| formula | symmetry | method | net magnetic moment μ [μ_B/atom] |
|---|---|---|---|
| As2Bi4Cd3 | P-1, #2 | r²SCAN+rVV10 | 0.00 |